{"compound": "SnTiS₂Se₂", "system": "free-standing 2D crystal, +3% biaxial strain in its plane", "method": "revPBE", "theoretical band-gap energy [eV]": 0.00}
{"compound": "SnHfPb₂O₆", "space_group": "P4/mmm", "system": "at 10 GPa", "method": "DFT (PBEsol)", "theoretical band-gap energy [eV]": 2.47}
{"compound": "PbGeCSi", "space_group": "R3m", "system": "at 8 GPa", "method": "DFT (PBEsol)", "theoretical band-gap energy [eV]": 0.00}
{"compound": "Ti₂SrBaO₆", "space_group": "Pm", "system": "-1.5% uniaxial strain along [100]", "method": "hybrid DFT (HSE06)", "theoretical band-gap energy [eV]": 3.41, "expt.": "Ba0.5Sr0.5TiO3 (alloy, Pm-3m): optical gap 3.2 eV (film, spin-coated at 8000 rpm on Si, annealed at 850 C, Tauc plot from reflectance)"}
{"compound": "HgMg₇Se₆Te₂", "space_group": "Amm2", "method": "PBE0@PBE", "theoretical band-gap energy [eV]": 3.00}
{"compound": "GeSiO4", "space_group": "Cmmm", "system": "+3% uniaxial strain along [010], other dimensions held", "method": "hybrid DFT (HSE06)", "theoretical band-gap energy [eV]": 4.29}
{"compound": "Sb₂FeGaO₆", "space_group": "R3", "method": "DFT (r2SCAN)", "theoretical band-gap energy [eV]": 1.53}
{"compound": "alpha-Ti", "system": "+1.5% uniaxial strain along [1-100]", "method": "DFT (PBE)", "theoretical band-gap energy [eV]": 0.00, "expt.": "unstrained Ti (P63/mmc): band gap 0 eV (a metal, no gap)"}
{"compound": "ordered W₀.₅Mo₀.₅Se₂", "system": "free-standing 2D crystal, +3.6% uniaxial strain in its plane, at right angles to a shortest lattice vector", "method": "GFN1-xTB (tight binding)", "theoretical band-gap energy [eV]": 1.45}
{"compound": "K3CrF6", "space_group": "Fm-3m", "method": "mBJ", "theoretical band-gap energy [eV]": 5.31}
{"compound": "AlCuLa₂", "space_group": "P4/mmm", "system": "-1.5% uniaxial strain along [001]", "method": "DFT (PBEsol)", "theoretical band-gap energy [eV]": 0.00}
{"compound": "PbSn₃O₄", "system": "free-standing 2D crystal, +0.8% uniaxial strain in its plane, at right angles to a shortest lattice vector", "method": "HSE06@PBE", "theoretical band-gap energy [eV]": 3.61}